{"compound": "amorphous ternary oxide containing indium and zinc in a mole ratio of 2 to 1", "system": "O atom (bonded to 3 In and 1 Zn at 2.02 to 2.34 Å), no defects, quench #6", "method": "r2SCAN", "remark": "such values missed their lab check; a learned potential made the glass", "quadrupole coupling C_Q of ¹⁷O [MHz]": 4.97, "field-gradient asymmetry η": 0.29}
{"compound": "amorphous ternary oxide containing indium and gallium in a mole ratio of 1 to 5", "system": "O atom (bonded to 3 Ga; 2.88 Å from the defect) at an O vacancy (charge +2; the missing O was bonded to 3 Ga; nearest metals Ga at 1.4 Å, Ga at 2.2 Å, Ga at 2.4 Å, Ga at 3.4 Å and Ga at 3.5 Å)", "method": "HSE06 on r2SCAN geometries", "remark": "such values missed their lab check; a learned potential made the glass; the structure isn't a minimum in HSE06; includes a lasting rearrangement of the glass", "quadrupole coupling C_Q of ¹⁷O [MHz]": 4.34}
{"compound": "In-Ga-Zn oxide (amorphous, 3:2:1 metal atomic ratio)", "system": "O atom (bonded to 2 In, 1 Ga and 1 Zn; 3.20 Å from the defect) at an O vacancy with one H 3.5 Å away (charge -1; as H on metal; the missing O was bonded to 1 Ga and 3 Zn; the metals nearest to the vacant site are Zn at 1.5 Å, Ga at 1.7 Å, Zn at 2.0 Å, In at 3.3 Å and Ga at 3.5 Å)", "method": "HSE06 on r2SCAN geometries", "remark": "such values missed their lab check; a learned potential made the glass; metals trap two of the electrons, and in HSE06 such forms are almost never as stable as charge +1", "quadrupole coupling C_Q of ¹⁷O [MHz]": -2.31}
{"compound": "In-Ga-Zn oxide (amorphous, 2:3:1 metal atomic ratio)", "system": "O atom (bonded to 2 In, 1 Ga and 1 Zn; 3.89 Å from the defect) at interstitial H (charge -1; as H on metal; nearest metals In at 1.9 Å, In at 2.0 Å, Ga at 3.0 Å, Ga at 3.2 Å and In at 3.4 Å)", "method": "r2SCAN", "remark": "such values missed their lab check; a learned potential made the glass; the structure isn't a minimum in HSE06; usually not the lowest form at this charge; the sign means little, as η is near 1", "quadrupole coupling C_Q of ¹⁷O [MHz]": 1.57, "field-gradient asymmetry η": 0.98}